First-principles data

## delafossite palladium cobaltate (space group No. 166)
r2SCAN+U results
net magnetization: 0.00 μ_B/atom

## (11$\bar{2}$0) rhombohedral perovskite LaCuO$_3$ surface
r2SCAN+U results
surface energy: 1.24 J/m^2

## Cs2SnO3 (space group Cmc21)
r2SCAN meta-GGA results
mean atomic volume: 25.5 A^3/atom

## magnesium hafnium zirconium nitride (MgHfZr$_2$N$_4$) (space group No. 123)
r2SCAN meta-GGA results
crystallographic density D$_x$: 7.93 g/cm³
formation energy with respect to competing phases: 3 meV/atom
energy of cohesion: 6.64 eV/atom
DOS at the Fermi level: 0.15 per eV per atom

## cesium mercury carbide (Cs$_2$Hg$_3$C$_{22}$) (space group No. 65)
r2SCAN meta-GGA results
calculated band gap E$_g$: 0.00 eV

## yttrium magnesium beryllium boride (YMg$_3$BeB$_{27}$) (space group No. 8)
r2SCAN meta-GGA results
shear modulus of elasticity: 184 GPa
E-modulus: 414 GPa

## Bi$_4$TeSe$_4$S (space group No. 166)
r2SCAN+rVV10 results
calculated band gap E$_g$: 0.54 eV

## strontium titanium oxide (SrTi$_2$O$_5$) (space group No. 59)
HSE06 hybrid DFT results
net magnetization: 0.00 μ_B/atom

## Zr$_6$ON$_6$ (space group No. 160)
r2SCAN meta-GGA results
formation energy: -2.04 eV/atom

## boron phosphide (space group No. 186)
r2SCAN+rVV10 results
formation energy: -0.49 eV/atom
observed: BP (cubic, F-43m): formation enthalpy = -27.6 kcal/mol, or -0.598 eV/atom (298 K)

## NdCuO3 (space group R-3c), (10-14) surface
r2SCAN+U results
remark: 4f levels left out
IP: 6.14 eV

## Sr$_7$Sc$_{16}$TeSe$_{32}$ (space group No. 12)
HSEsol results
crystallographic density D$_x$: 4.46 g/cm³
formation energy with respect to competing phases: 69 meV/atom